Crystal, Space group, Case, Method, Remark, Change of the net moment by a vacancy [μB]
titanium vanadium carbide TiV2C2, Fddd, neutral missing C atom, DFT-r2SCAN, -, 0.00
Pt3In5, R-3m, neutral Pt vacancy, DFT-r2SCAN, -, 0.00
lithium niobium oxide Li7NbO6, R3, neutral missing O atom, DFT-r2SCAN, -, 0.00
WCoB, Pnma, neutral Co vacancy, DFT-r2SCAN, -, 0.00
lithium zinc sulfide Li2Zn2S3, P4_2/nmc, neutral missing Zn atom, DFT-r2SCAN, -, 1.64
InGeO3, P-31m, neutral missing O atom, DFT-r2SCAN, -, 0.00
nickel titanium oxide NiTi9O15, P-1, neutral missing O atom, DFT-r2SCAN, -, 0.93
manganese iron chromium nitride Mn4FeCr7N12, P4mm, neutral missing N atom, DFT-r2SCAN, -, 0.45
K3CuTe2, R-3c, neutral Cu vacancy, r2SCAN+rVV10, -, 1
nickel tantalum oxide Ni5Ta3O12, P1, neutral missing O atom, DFT-r2SCAN, -, 0.00
strontium magnesium molybdenum sulfide SrMgMo6S8, P1, neutral missing S atom, r2SCAN+rVV10, -, 0.00
copper zinc tantalum telluride CuZnTaTe4, I222, neutral missing Te atom, r2SCAN+rVV10, -, 0.00
nickel palladium gallium silicide Ni2Pd4GaSi5, P2_1, neutral missing Ni atom, DFT-r2SCAN, -, 0.00
MnV2O3, C2/m, neutral Mn vacancy, DFT-r2SCAN, -, 4.29
Ca-Rh-Zn compound CaRh2Zn3, P6/mmm, neutral missing Ca atom, DFT-PBEsol, -, 0.00
strontium nickel iridium oxide Sr2NiIrO6, Pmn2_1, neutral missing O atom, r2SCAN+U, -, 0.01
thorium molybdenum selenide ThMo6Se8, R-3, neutral missing Se atom, r2SCAN+rVV10, -, 0.00
Ti3Ta2V4C6, C2/m, neutral C vacancy, DFT-r2SCAN, -, 0.00
Pb3Ru3O10, P23, neutral O vacancy, DFT-r2SCAN, -, -1.91
lithium praseodymium silver oxide LiPr4AgO8, Cmmm, neutral missing O atom, DFT-r2SCAN, 4f moments left out, 0.00
thallium bismuth indium sulfide TlBi4In7S18, Pm, neutral missing S atom, DFT-r2SCAN, -, 0.00
Ti-Pd-Sn compound Ti25Pd27Sn26, R3, neutral missing Sn atom, DFT-r2SCAN, -, 0.00
Zr2InN MAX phase, -, neutral missing N atom, DFT-r2SCAN, -, 0.00
barium zincate, P3_121, neutral missing O atom, DFT-HSE06, -, 0.00